Calculated properties

## Mo(110) with half a monolayer of O adsorbed at three-fold hollows in a (2×1) pattern, Mo atom (in Cl4Mo; bonded to 4 Cl, and to 2 O of the surface) of reacted MoCl5 (split into Cl4Mo (on Mo and O) and Cl (on Mo)), coverage = 0.89/nm2
PBEsol ΔSCF on r2SCAN+rVV10 geometries results
remark: its lab check passed, but had no case like this; other products may be lower; about the mean of a spin-split line; less sure for a transition metal in a compound
binding energy E$_b$ of the molybdenum 3d5/2 level with respect to the Fermi energy after calibration to one experimental line: 228.71 eV
Mo 3d5/2 binding energy shift relative to the substrate peak: 0.81 eV